- Al-substituted 4H-SiC (P63mc, 6.25% of Si atoms replaced, dopant density 3.0×10²¹ cm⁻³), periodic supercell, dopant charge state q = 0, h site next to 4 C, undoped r2SCAN cell parameters, site point group 3m, SOC not included: HSE06 on r2SCAN geometries (remark: not checked against measurements; another form is close in energy, and other methods may prefer it) unfolded-band spectral weight at kF 66 %, Al-derived fraction of the band at the Fermi level EF 7.4 %, pre-doping band weight on the replaced atom at EF 1.8 %